Sr4AsBiO [I4mm, tetragonal] by r2SCAN => lowest q = 0 optical phonon frequency ν_opt (minus sign if imaginary) 62.10 1/cm
Ga2AlBP4 [P3m1, trigonal], -1.5% biaxial strain parallel to (10-10) by GFN1-xTB (tight binding) => lowest q = 0 optical phonon frequency ν_opt (minus sign if imaginary) 61.82 1/cm